Simulation summary

r2SCAN meta-GGA gives monoclinic AgPd₃Au₂Sn₈ in #6 a cell volume per atom of 22 Å^3/atom.

BEEF-vdW gives tetragonal BeAg₂GeS₄ in #82 (remark: doubtful: it includes the strain energy of another functional's geometry) a ΔHf of -0.5 eV atom⁻¹.